DFT results

## FeCoPtNi [No. 47]
PET-OMat-S (machine-learned potential) results
lowest optical phonon at the zone centre (negative if imaginary): 129.7 cm⁻¹

## Na2TaBiO6 [No. 123]
MACE-MPA-0 (machine-learned potential) results
lowest optical phonon at the zone centre (negative if imaginary): -122.8 cm⁻¹

## LaYNb2O8 [No. 5]
SevenNet-l3i5 (machine-learned potential) results
lowest optical phonon at the zone centre (negative if imaginary): 104.9 cm⁻¹

## ordered Zr0.5Ti0.5S2 [No. 164], biaxial ε∥ = +1.2%, (0001) plane
PBE+D3(BJ) results
lowest optical phonon at the zone centre (negative if imaginary): 37.29 cm⁻¹

## BAlP2 [No. 160]
GGA-PBEsol results
lowest optical phonon at the zone centre (negative if imaginary): 128.7 cm⁻¹
mean electronic relative permittivity: 9.934

## ZrNbSi2 [No. 47], P = 5 GPa
GGA-PBE results
lowest optical phonon at the zone centre (negative if imaginary): 49.20 cm⁻¹

## HfZr2SiO8 [P-4m2]
GGA-PBE results
lowest optical phonon at the zone centre (negative if imaginary): -227.3 cm⁻¹
mean electronic relative permittivity: 5.375
long-wavelength refractive index (mean over directions): 2.318

## SiGe [P3m1], -1% uniaxial strain along [1-100]
Tersoff (force field) results
lowest optical phonon at the zone centre (negative if imaginary): 81.47 cm⁻¹